Computed values

zircon-type LuPO₄
functional: r²SCAN
length of lattice vector a: 6.796 Å
cell length c: 5.955 Å
mass density: 6.519 g/cm^3
mean NN distance: 1.660 Å
experimental value: a = 6.792, c = 5.954 Å (zircon), density 6.53 g/cm³

ordered Mg₀.₅Zn₀.₅O (space group P-3m1), at 5 gigapascals
functional: r²SCAN
length of lattice vector a: 2.969 Å
cell length c: 14.56 Å
mass density: 5.452 g/cm^3
mean NN distance: 2.094 Å
d_min(O–first shell): 2.074 Å
first-shell O bond distance (max.): 2.122 Å